| compound | symmetry | case | theory | calculated band gap [eV] |
|---|---|---|---|---|
| BaSb2O6 | P-31m | - | HSE06@PBE | 4.72 |
| GeSi2O6 | C222 | -1% (001) biaxial strain | HSE06@PBE | 6.71 |